First-principles data

We ran r2SCAN+rVV10 on Li1 Rh1 Ru1 Zr1 in F-43m and found that its total magnetic moment per atom is 0.00 μ_B/atom.
When RbIn(CO3)2 in R-3 is calculated with HSE06, the total magnetic moment per atom is 0.00 μ_B/atom.
When Ca1 Cd1 Pb2 in P4/mmm is calculated with PBEsol, the total magnetic moment per atom is 0.00 μ_B/atom.
When Be1 Ge1 Li1 in F-43m is calculated with PBE, the total magnetic moment per atom is 0.00 μ_B/atom.
We ran PBEsol on YMgAl in F-43m and found that its total magnetic moment per atom is 0.00 μ_B/atom.
When tungsten diselenide (WSe2) in P6_3/mmc is calculated with HSE06+D3, the total magnetic moment per atom is 0.00 μ_B/atom.
We ran LDA on Bi2 C1 Hf2 Na2 in I4/mmm and found that its total magnetic moment per atom is 0.00 μ_B/atom.
We ran r²SCAN on Li2 S2 Ti1 in P-3m1 (remark: the magnetic order is undecided) and found that its total magnetic moment per atom is 0.00 μ_B/atom.
When Ce1 Na2 Se3 in Cmmm is calculated with r2SCAN+rVV10, the total magnetic moment per atom is 0.00 μ_B/atom.
We ran r2SCAN+rVV10 on Nb6SnAs in Pm-3 and found that its total magnetic moment per atom is 0.00 μ_B/atom.
We ran r²SCAN on TiRhPdGa in F-43m and found that its total magnetic moment per atom is 0.00 μ_B/atom.
When Ba1 N2 Zn2 in I4/mcm is calculated with HSE06, the total magnetic moment per atom is 0.00 μ_B/atom.
We ran r²SCAN on Sc1 Zr1 in Pm-3m (remark: the magnetic order is undecided) and found that its total magnetic moment per atom is 0.00 μ_B/atom.
When K2 Na3 O4 Tl1 in Pmc2_1 is calculated with r²SCAN, the total magnetic moment per atom is 0.00 μ_B/atom.
We ran r²SCAN on Ba2Pd in P-3m1 and found that its total magnetic moment per atom is 0.00 μ_B/atom.
We ran r²SCAN on Ru2 Ta1 Zn1 in Fm-3m and found that its total magnetic moment per atom is 0.00 μ_B/atom.
We ran r2SCAN+rVV10 on Cs1 O9 W3 in P6/mmm and found that its total magnetic moment per atom is 0.00 μ_B/atom.
When lithium thioindate (LiInS2) in P-4m2 is calculated with HSE06+D3, the total magnetic moment per atom is 0.00 μ_B/atom.
When Co1 Na1 Se2 in P-3m1 is calculated with r²SCAN, the total magnetic moment per atom is 0.00 μ_B/atom.
When Na4CaP2 in R-3m is calculated with r2SCAN+rVV10, the total magnetic moment per atom is 0.00 μ_B/atom.
When LuPd2CdSb2 in P-4m2 is calculated with r²SCAN, the total magnetic moment per atom is 0.00 μ_B/atom.
When Au2 Sc1 Si2 Y1 in P-6m2 is calculated with r²SCAN, the total magnetic moment per atom is 0.00 μ_B/atom.
When Ca1 Cu3 Mg1 Zn1 in P-6m2 is calculated with r²SCAN, the total magnetic moment per atom is 0.00 μ_B/atom.
When LiSr2Pt2 in Immm is calculated with PBEsol, the total magnetic moment per atom is 0.00 μ_B/atom.